Ca4TeSe3 (space group P2/c) by r2SCAN+rVV10 -> volume 27 Å³/atom
Sc6Mn2Sb (space group Immm) by r²SCAN -> volume 22 Å³/atom